BEEF-vdW on rev-vdW-DF2 geometries predicts that an ordered monolayer of the phosphonic acid C10H6F17O3P (R-PO(OH)2 → RPO3H* + ½ H2, R = 1H,1H,2H,2H-perfluorodecyl) on clean Cu(111) (remark: this kind of calculation missed its lab check) has a most favourable monolayer density in terms of energy per molecule (of 2.6, 3.04 and 3.64) of 3.64 molecules/nm².
r2SCAN+rVV10 on rev-vdW-DF2 geometries predicts that an ordered monolayer of the thiol C6H6S (R-SH → RS* + H*, R = phenyl, H* on a surface anion) on clean monoclinic HfO₂(1̄11) (remark: this kind of calculation missed its lab check; at one density or more, protons moved, so the layer isn't quite the equation's product) has a surface coverage giving the lowest energy per molecule, out of 2.29 and 4.58 of 2.29 molecules/nm².